Crystal & Symmetry & Theory & Remark & Mixing enthalpy with respect to I41md VTaO$_{4}$ and I41md ScTaO$_{4}$ [meV atom⁻¹] \\
\hline
ScVTa$_{2}$O$_{8}$ & Imm2, no. 44 & SCAN & doubtful: it includes the strain energy of another functional's geometry & 26.11 \\